Computed values

r²SCAN, initial state alone gives Ba5Fe4Ga2O21Si3Sr [P2] (element: O) a mean O 1s core-electron binding energy (CEBE) neglecting final-state effects of 528.06 eV and a span of 1s core-level energies over all oxygen sites without final-state effects of 3.43 eV.
r²SCAN, initial state alone predicts that NO14TaW3 [R-3m] (element: O) has a mean O 1s core-electron binding energy (CEBE) neglecting final-state effects of 527.67 eV and a span of 1s core-level energies over all oxygen sites without final-state effects of 7.33 eV.